| crystal | space group | system | experiment | functional | remark | result |
|---|---|---|---|---|---|---|
| BaPtO3 | P6322 | - | - | HSE06 | - | ΔEf -1.56 eV/atom |
| hexagonal close-packed Ta | - | - | Ta (cubic, Im-3m): density 16.6 g/cm³ | r2SCAN | - | density 16.25 g/cm³; average nearest-neighbor distance ⟨dNN⟩ 2.891 Å; lattice constant a 2.891 Å; unit-cell parameter c 5.109 Å; shortest interatomic distance involving Ta 2.891 Å |
| CrN | I4/mmm | - | - | r2SCAN | - | shear sound speed (polycrystalline) 5.624 km/s; Debye temperature (elastic) 890.7 K |
| BaTa7O9 | P4/mmm | - | - | PBEsol | - | mean density of states in a window of roughly ±0.4 eV centred on EF 0.219 states/eV per atom; G_VRH 145.9 GPa; E_VRH 363.0 GPa; C11 540.3 GPa; C12 101.9 GPa; C13 112.5 GPa |
| Mo2InC | R3m | - | - | PET-OMAD-S (machine-learned potential) | - | ΔEf -0.06 eV/atom |
| GeSe2 | I-42d | -1.5% biaxial strain in the (110) plane | - | LDA | doubtful: it relaxed to a cell whose proportions differ from the given one's by over 8% | volume 24.9 Å3/atom |
| Sn2Te2Se | Cmc21 | - | - | PBEsol | - | ΔEf -0.26 eV/atom |
| Ir4AgCu | Amm2 | uniaxial strain ∥ [010]: +2.4% | - | HISS+SOC | - | computed VBM–CBM gap 0.00 eV |
| C4Br2F6Te | C2/c | - | - | r2SCAN+D3(BJ) | - | hole effective mass (harmonic mean over directions) 2.385 m₀ |
| NbCoNi | Cmcm | - | - | r2SCAN | - | density 9.102 g/cm³; average nearest-neighbor distance ⟨dNN⟩ 2.447 Å; lattice constant a 3.868 Å; b-axis lattice constant 8.293 Å; unit-cell parameter c 4.790 Å; mean bond length between the Nb site and its 15 nearest neighbours 2.809 Å |
| YBrClI | P-1 | uniaxial strain ∥ [010]: +0.5% | - | MACE-MPA-0+D3(BJ) (machine-learned potential) | - | strain energy per atom 0.113 meV atom⁻¹; uniaxial tensile stress (negative in compression) 0.240 GPa |
| Ag9Al5Cd | R3 | - | - | PBEsol | - | volume 18.0 Å3/atom |
| Ru2NiAl | P4/mmm | - | - | r2SCAN | - | Debye temperature (elastic) 522.0 K |
| 1T-NbSe2 | P-3m1 | uniaxial strain ∥ [11-20]: +1.2% | - | HSE06+D3(BJ) | - | mean density of states in a window of roughly ±0.2 eV centred on EF 0.432 states/eV per atom; mean magnitude of the group velocity on the Fermi surface 6.272 10⁵ m/s; strain energy per atom 1.325 meV atom⁻¹; uniaxial tensile stress (negative in compression) 1.750 GPa |
| Cd3PbS3Se | P4/mmm | - | - | PET-OMat-S (machine-learned potential) | - | ΔEf -0.45 eV/atom |
| Sc2AlInS6 | Cm | - | - | r2SCAN+D3(BJ) | doubtful: it includes the strain energy of another functional's geometry | ΔEf -1.58 eV/atom |
| SrVS3 | Pm-3m | on the lattice of SrSiS3 | - | LDA | - | mean density of states in a window of roughly ±0.2 eV centred on EF 0.556 states/eV per atom; highest spin moment of any atom 0.000 Bohr magnetons |
| TaCoNi2Si5 | Imm2 | - | - | r2SCAN | - | mean density of states in a window of roughly ±0.2 eV centred on EF 0.269 states/eV per atom |
| Ag3Ga2BiSe6 | C2/m | - | - | vdW-DF | - | mean density of states in a window of roughly ±0.4 eV centred on EF 0.142 states/eV per atom |
| KRbNaHoF6 | P42/mmc | - | - | B3LYP | - | computed VBM–CBM gap 6.65 eV |
| beta-WB | Cmcm | - | - | HSE03 | - | mean density of states in a window of roughly ±0.2 eV centred on EF 0.335 states/eV per atom; mean magnitude of the group velocity on the Fermi surface 7.685 10⁵ m/s |
| Tl2LiAgBr2Cl2 | Pmm2 | - | - | LDA | - | computed direct band gap 2.298 eV |
| C3IN | P21/m | - | - | DSH | - | computed VBM–CBM gap 5.64 eV |
| AgAlO2 | P63/mmc | +2.4% (11-20) biaxial strain | - | DD-r2SCANH | - | computed direct band gap 4.009 eV; median optical excitation energy 6.839 eV |